Simulation summary

Compound	Symmetry	Theory	Remark	Bulk modulus B_0 [GPa]
Ni4Cu2Ag	Amm2	MACE-MPA-0 (machine-learned potential)	-	154
InGeS3	C2/m	MACE-MPA-0+D3(BJ) (machine-learned potential)	-	34
ZrAuGa	F-43m	MACE-MPA-0 (machine-learned potential)	-	110
Mn4Co8ZnIn3	Pm-3m	DFT (PBEsol)	-	187
ordered In0.5Ga0.5As	P4/mmm	r2SCAN meta-GGA	-	76
Ti6Co2NiPd3	Cmmm	r2SCAN meta-GGA	-	175
KRbAsOF5	Imm2	r2SCAN meta-GGA	-	22
MoPd3Rh5	Imm2	MACE-MPA-0 (machine-learned potential)	-	223
Ti6PtTe2	P-62m	DFT (PBEsol)	-	136
BaRh2Zn	R-3m	DFT (PBEsol)	-	80
V2MnBr6	C2/m	rVV10	not the ground state	26
GdCoSi3	Fmm2	r2SCAN meta-GGA	-	129
ScGaAlP3	C222	PET-OMAD-S (machine-learned potential)	-	75
Cs2AuCuTeSe	P1	PET-OMAD-S (machine-learned potential)	-	14
ordered MgGa0.5AlIn0.5O4	Cm	MACE-MPA-0 (machine-learned potential)	-	161
CoCrP2	Pmc21	MACE-MPA-0 (machine-learned potential)	-	163